Crystal & Space group & Case & Theory & Remark & Result \\
\hline
TaCr4NbC6 & Pmmm & - & PBEsol & - & density of states within about 0.4 eV of the Fermi level 0.731 states/eV per atom; spin polarisation near the Fermi level 34.83 %; largest spin moment on one atom 1.411 μB \\
HfTiN & Cmmm & - & WC & - & density of states within about 0.4 eV of the Fermi level 0.473 states/eV per atom \\
LiBC5 & Amm2 & Ni substituting for Li, 16.7% Ni & PBE & - & density of states within about 0.4 eV of the Fermi level 0.077 states/eV per atom; spin polarisation near the Fermi level -32.42 %; net spin moment of the cell 0.732 μB; largest spin moment on one atom 0.551 μB \\
Ta3Nb2C5 & R-3m & - & PBE & - & density of states within about 0.4 eV of the Fermi level 0.328 states/eV per atom \\
NbWTe4 & - & sheet & PBE & doubtful & density of states within about 0.4 eV of the Fermi level 0.556 states/eV per atom \\
HfTiBN & R3m, #160 & Bi dopant on a Hf site, 1/7 substitution & PBE & - & density of states within about 0.4 eV of the Fermi level 0.319 states/eV per atom \\
Si$_3$C & P-4m2, #115 & neutral Si vacancy (next to 4 Si), supercell of 32 atoms & BLYP & - & density of states within about 0.4 eV of the Fermi level 0.077 states/eV per atom \\
Nb4WCN4 & P3m1, trigonal & substitutional F impurity at the C site (F_{C}), 1 out of 4 & PBEsol & - & density of states within about 0.4 eV of the Fermi level 0.228 states/eV per atom \\
TiCoNi$_2$Si$_2$ & Pmc2$_1$, #26 & - & PBE & doubtful: the average over energy may be far from the value at the Fermi level itself, and can even change the other way & density of states within about 0.4 eV of the Fermi level 0.761 states/eV per atom \\
fluorite-type cobalt disilicide & Fm-3m, #225 & neutral Co self-interstitial, supercell of 24 atoms & BLYP & - & density of states within about 0.4 eV of the Fermi level 0.348 states/eV per atom \\
TaTi$_7$Si$_8$ & Pmmm, #47 & Mg dopant on a Ti site (site 5 of 5), 1/14 substitution & PBE & - & density of states within about 0.4 eV of the Fermi level 0.572 states/eV per atom \\
TiMoS$_2$Te$_2$ & P-6m2, #187 & Sb dopant on a Te site, 1/8 substitution & LDA & - & density of states within about 0.4 eV of the Fermi level 0.621 states/eV per atom; net spin moment of the cell 0.000 μB; largest spin moment on one atom 0.000 μB \\